Calculated properties

Q: What does r²SCAN give for Ce2Ni3Os (space group R-3m)?
A: The unscreened plasma frequency is 3.19 eV, the Fermi velocity vF (rms) is 2.38 ×10⁵ m/s, the resistivity–mean free path product (ρλ) is 12.3 ×10⁻¹⁶ Ω m², the lowest plasma frequency ωp is 3.18 eV, the maximum plasma energy ħω_p is 3.19 eV and the product of resistivity and electron mean free path along the most favourable axis is 12.1 ×10⁻¹⁶ Ω m².

Task: estimate the r²SCAN result for La4Pt2Cu5 (space group P2/m).
Answer: unscreened plasma frequency 3.16 eV, Fermi velocity vF (rms) 3.73 ×10⁵ m/s, resistivity–mean free path product (ρλ) 19.8 ×10⁻¹⁶ Ω m², lowest plasma frequency ωp 2.77 eV, maximum plasma energy ħω_p 3.40 eV and product of resistivity and electron mean free path along the most favourable axis 17.5 ×10⁻¹⁶ Ω m²

Q: What does r²SCAN give for Y2Th (space group R-3m)?
A: The unscreened plasma frequency is 4.05 eV, the Fermi velocity vF (rms) is 4.34 ×10⁵ m/s, the resistivity–mean free path product (ρλ) is 13.7 ×10⁻¹⁶ Ω m², the lowest plasma frequency ωp is 3.48 eV, the maximum plasma energy ħω_p is 4.30 eV and the product of resistivity and electron mean free path along the most favourable axis is 12.3 ×10⁻¹⁶ Ω m².

Q: What does r²SCAN give for MgCoAl5 (space group P4/mmm)?
A: The unscreened plasma frequency is 4.80 eV, the Fermi velocity vF (rms) is 6.22 ×10⁵ m/s, the resistivity–mean free path product (ρλ) is 14.8 ×10⁻¹⁶ Ω m², the lowest plasma frequency ωp is 4.70 eV, the maximum plasma energy ħω_p is 4.84 eV and the product of resistivity and electron mean free path along the most favourable axis is 14.0 ×10⁻¹⁶ Ω m².

Q: What does r²SCAN give for La4Cu2Ag5 (space group P2/m)?
A: The unscreened plasma frequency is 3.36 eV, the Fermi velocity vF (rms) is 3.84 ×10⁵ m/s, the resistivity–mean free path product (ρλ) is 17.6 ×10⁻¹⁶ Ω m², the lowest plasma frequency ωp is 3.08 eV, the maximum plasma energy ħω_p is 3.70 eV and the product of resistivity and electron mean free path along the most favourable axis is 15.5 ×10⁻¹⁶ Ω m².

Task: estimate the r²SCAN result for Hg5Tl2Te (space group Cm).
Answer: unscreened plasma frequency 1.22 eV, Fermi velocity vF (rms) 4.80 ×10⁵ m/s, resistivity–mean free path product (ρλ) 173 ×10⁻¹⁶ Ω m², lowest plasma frequency ωp 0.95 eV, maximum plasma energy ħω_p 1.53 eV and product of resistivity and electron mean free path along the most favourable axis 117 ×10⁻¹⁶ Ω m²

Task: estimate the r²SCAN result for LaCu6Au6 (space group Immm).
Answer: unscreened plasma frequency 4.72 eV, Fermi velocity vF (rms) 6.79 ×10⁵ m/s, resistivity–mean free path product (ρλ) 15.8 ×10⁻¹⁶ Ω m², lowest plasma frequency ωp 3.94 eV, maximum plasma energy ħω_p 5.26 eV and product of resistivity and electron mean free path along the most favourable axis 13.7 ×10⁻¹⁶ Ω m²

Task: estimate the r²SCAN result for Mg2Ni3Sn2 (space group R3m).
Answer: unscreened plasma frequency 5.09 eV, Fermi velocity vF (rms) 5.64 ×10⁵ m/s, resistivity–mean free path product (ρλ) 11.9 ×10⁻¹⁶ Ω m², lowest plasma frequency ωp 4.48 eV, maximum plasma energy ħω_p 5.37 eV and product of resistivity and electron mean free path along the most favourable axis 11.2 ×10⁻¹⁶ Ω m²

Task: estimate the r²SCAN result for Hf8C4N (space group R-3m).
Answer: unscreened plasma frequency 2.63 eV, Fermi velocity vF (rms) 3.41 ×10⁵ m/s, resistivity–mean free path product (ρλ) 26.9 ×10⁻¹⁶ Ω m², lowest plasma frequency ωp 2.34 eV, maximum plasma energy ħω_p 2.76 eV and product of resistivity and electron mean free path along the most favourable axis 24.7 ×10⁻¹⁶ Ω m²

Task: estimate the r2SCAN+rVV10 result for ZrTeS (space group P3m1).
Answer: unscreened plasma frequency 0.39 eV, Fermi velocity vF (rms) 2.30 ×10⁵ m/s, resistivity–mean free path product (ρλ) 883 ×10⁻¹⁶ Ω m², lowest plasma frequency ωp 0.14 eV, maximum plasma energy ħω_p 0.46 eV and product of resistivity and electron mean free path along the most favourable axis 643 ×10⁻¹⁶ Ω m²

Task: estimate the r²SCAN result for Ca4Ag5Zn2 (space group P2/m).
Answer: unscreened plasma frequency 4.69 eV, Fermi velocity vF (rms) 6.57 ×10⁵ m/s, resistivity–mean free path product (ρλ) 15.8 ×10⁻¹⁶ Ω m², lowest plasma frequency ωp 4.11 eV, maximum plasma energy ħω_p 5.10 eV and product of resistivity and electron mean free path along the most favourable axis 14.2 ×10⁻¹⁶ Ω m²

Task: estimate the r²SCAN result for SrPd2Al5 (space group Immm).
Answer: unscreened plasma frequency 4.98 eV, Fermi velocity vF (rms) 7.83 ×10⁵ m/s, resistivity–mean free path product (ρλ) 16.6 ×10⁻¹⁶ Ω m², lowest plasma frequency ωp 4.44 eV, maximum plasma energy ħω_p 5.57 eV and product of resistivity and electron mean free path along the most favourable axis 14.1 ×10⁻¹⁶ Ω m²